monoclinic HfO2, W atom occupying a Hf lattice site (W_Hf), M_tot = 2 μ_B at q = -2, M_tot = 1 μ_B at q = -3, metastable state at q = -3; HSE06 (remark: one charge is never the lowest (negative U); the same atoms are lower as another defect; one charge would lose its carrier to a band; such energies were too low in their lab check); vertical electron photoionization energy of the defect in charge state -3 1.05 eV